A Be-for-Ga substitution paired with a Sn-for-Ga substitution ($\mathrm{Be_{Ga}}$–$\mathrm{Sn_{Ga}}$) in zinc-blende AsGa (charge 0, atom: Sn with 4 As at 2.60 to 2.61 Å, part of the defect) was studied in HSE06 ΔSCF on r²SCAN geometries (remark: such values missed their lab check, which had only other elements; one k-point can split like atoms by about 0.3 eV), where its Sn 3d core-level shift with respect to Sn_Ga in the +1 charge state equals -0.27 eV.